Crystal, System, Theory, Remark, Result
bare Cu(100), "ordered monolayer of the thiol C4H10S (R-SH → RS* + ½ H2, R = butyl)", BEEF-vdW on rev-vdW-DF2 geometries, this kind of calculation missed its lab check; without the metal adatoms that real thiolates bind, "packing density with the lowest energy per molecule (out of 3.94, 4.51 and 5.26) 3.94 molecules/nm²"
clean Mo(110), "ordered monolayer of the phosphonic acid C6H7O3P (R-PO(OH)2 → RPO3* + H2, R = phenyl)", rev-vdW-DF2, this kind of calculation missed its lab check, "packing density with the lowest energy per molecule (out of 3.58, 4.09 and 4.77) 3.58 molecules/nm²"
bare monoclinic HfO2(-111), "ordered monolayer of the phosphonic acid C12H27O3P (R-PO(OH)2 → RPO3H* + H*, R = dodecyl, H* on a surface anion)", BEEF-vdW on rev-vdW-DF2 geometries, "this kind of calculation missed its lab check; at one density or more, a proton has passed between the heads, so the equation gives their average form; at one density or more, protons moved, so the layer isn't quite the equation's product", packing density with the lowest energy per molecule (out of 2.29 and 4.58) 2.29 molecules/nm²